Calculated properties

## Cd$_{2}$ZnSTe$_{2}$ (space group Cm)
r2SCAN results
lowest Γ-point phonon frequency excluding acoustic modes (imaginary reported as negative): 42.61 cm⁻¹
orientation-averaged phonon thermal conductivity at 300 K: 5.569 W m⁻¹ K⁻¹
κ$_{l}$,avg (300 K, no isotope scattering): 5.697 W m⁻¹ K⁻¹